La3Au8Al3 (P-1), neutral Au vacancy (site 3 of 4), 28-atom cell, from the pure elements; DFT (r2SCAN); formation enthalpy 1.72 eV
Sc2Br2Cl (C2/m, No. 12), neutral Li(i) defect, vs. pure elements, 30 atoms/cell; HSE06+D3(BJ) (remark: doubtful: it includes the strain energy of another functional's geometry); formation enthalpy -0.18 eV